We ran HISS + one-dimensional multiphonon theory with HSE06 coupling on a substitutional gold dopant neighboring an interstitial carbon atom in Si (total magnetization (μB): 2 for q = +1, 1 for q = 0) (remark: the same atoms are lower as another defect; the spin is unsure; from an extrapolated curve; such values missed their lab check badly, and real capture can be far faster) and found that its direct multiphonon capture cross-section at 300 K (hole capture at charge 0) is 4e-14 cm².
When calcium replacing gallium neighboring cadmium replacing gallium in GaN (N↑ − N↓ equivalent to 1 μB at q = -1 and 0 μB at q = -2, higher-lying local minimum at q = -2) is calculated with DD-r²SCAN + one-dimensional multiphonon theory with HSE06 coupling (remark: the pair isn't bound at some charges; from an extrapolated curve; other routes probably dominate; such values missed their lab check badly, and real capture can be far faster), the direct multiphonon capture cross-section at 300 K (hole capture at charge -2) is 1.2e-18 cm².